First-principles data

Zr$_3$Pd$_2$CuZn$_3$ (space group P-62m, #189) by r2SCAN => interband ε$_2$ at 0.5 eV 73, interband ε$_2$ at 0.75 eV 39, interband ε$_2$ at 1 eV 29, interband ε$_2$ at 1.25 eV 30, interband ε$_2$ at 1.5 eV 34, interband ε$_2$ at 2 eV 25
Tl$_2$PdCl$_6$ (space group Fm-3m, #225) by r2SCAN+rVV10 => ΔE$_{hull}$ 0.0 meV per atom, E$_{coh}$ per atom 2.87 eV per atom, density 5.35 g/cm^3, DFT+SOC formation energy -0.940 eV per atom
Ba$_5$Pd$_6$Ge$_6$ (space group Im-3m, #229) by r2SCAN => bare Drude plasma energy 3.26 eV, energy of the lowest plasmon mode 11.45 eV, absorptance averaged over the solar spectrum in the opaque limit 57 %, visible light transmittance of a 10 nm film 32 %, average interband contribution to Im(ε) in the 800–2500 nm range 8.1
Th$_2$Tl (space group I4/mcm, #140) by r2SCAN => ε′(633 nm) -11, ε$_2$ at 633 nm 27
Sr$_2$BiVO$_6$ (space group Cmc2$_1$, #36) by r2SCAN => K 53.6 GPa
V$_2$Fe$_{21}$B$_6$ (space group Fm-3m, #225) by r2SCAN+SOC => orbital moment of V for a-axis magnetisation -0.032 μB
Ba3ZnPu2O9 (space group P-3m1) by r2SCAN => minimum plutonium–oxygen bond distance d$_{min}$ 2.08 Å, minimum zinc–oxygen bond distance d$_{min}$ 2.13 Å, minimum barium–oxygen bond distance d$_{min}$ 2.93 Å
C$_{10}$H$_6$ClNO$_2$ (space group P2$_1$/c, #14) by r2SCAN+rVV10 => volume per atom 10.7 A^3/atom
Rb$_2$CrCl$_5$·H$_2$O (space group Pnma, #62) by r2SCAN+U shifted to the HSE06 gap => long-wavelength refractive index 1.69, ε$_∞$ 2.86, n(589 nm) 1.72, Δn(λ → ∞) 0.049, birefringence (λ = 589 nm) 0.055, ν$_d$ 31
La$_4$Zn$_3$Bi$_8$ (space group I-42m, #121) by r2SCAN+rVV10 => volume per atom 29.1 A^3/atom
Ru$_4$InSn$_6$ (space group I-42m, #121) by r2SCAN => E$_{form}$ -0.10 eV per atom
MgTiIr$_2$ (space group P4/mmm, #123) by r2SCAN => Fermi-level density of states 0.15 per eV per atom